## low-density a-InGaZnO4 (ρ = 5.53 g/cm³), O atom (neighbours In at 2.05 Å (which has 5 O), In at 2.11 Å (4 O), In at 2.12 Å (6 O); 3.26 Å from the defect) at an O vacancy (charge +1; the missing O was bonded to 3 In and 1 Ga; nearest metals In at 1.8 Å, Ga at 2.0 Å, In at 2.5 Å, In at 2.6 Å and Zn at 3.2 Å)
r²SCAN results
remark: not checked against measurements; a learned potential made the glass; this form is never the stable one in HSE06
oxygen-17 isotropic hyperfine coupling (HFC): -37.6 MHz
smallest-magnitude principal component of the oxygen-17 hyperfine interaction: -26.2 MHz
intermediate-magnitude ¹⁷O A-tensor principal component: -26.6 MHz
principal value of A(¹⁷O) with the largest magnitude: -60.0 MHz